Calculated properties

compound  system  method  remark  result
bare TiN(100) slab  reaction HfCl4 → HfCl3* + Cl* at a full inhibitor layer of butanal (bound by butanal → C4H7O* + ½ H2; 5.6 per nm²), less one molecule per cell,, 1.78 nm² supercell  r²SCAN+rVV10  not checked against measurements; other bonds change too  energy change of reaction from isolated reactants to adsorbed products -1.92 eV
the reaction Al(N(CH3)2)2F* → Al(N(CH3)2)F* + N(CH3)2* on Al-terminated Al3Ti(110)  -  r²SCAN+rVV10//rev-vdW-DF2  this method puts whole depositions too far uphill  reaction energy E_rxn, non-interacting separate adsorbates 0.20 eV